Calculated properties

CsK2Br3 [Immm]
functional: GGA-PBEsol
formation energy: -1.9 eV/atom

LaHf3 [Cmmm]
functional: DFT-LDA
remark: doubtful: it includes the strain energy of another functional's geometry
formation energy: 0.3 eV/atom

monoclinic In2CdGeSb3As [Cm, monoclinic]
functional: GGA-PBEsol
formation energy: 0.0 eV/atom

monoclinic Cd5ZnMgTe7 [Cm, monoclinic]
functional: OFR2
remark: doubtful: it includes the strain energy of another functional's geometry
formation energy: -0.5 eV/atom

monoclinic Sn2PbMgTe4 [P2/m, monoclinic]
functional: PET-MAD-S 1.6 (machine-learned potential)
formation energy: -0.5 eV/atom

tetragonal AlIn4P5 [I-4m2, tetragonal]
functional: revTPSS
formation energy: -0.2 eV/atom

BaLi2HfSe3S [Cm]
functional: GGA-PBEsol
formation energy: -1.5 eV/atom

tetragonal Ru2ZrHfP2 [P-4m2, tetragonal]
functional: WC
remark: doubtful: it includes the strain energy of another functional's geometry
formation energy: -0.6 eV/atom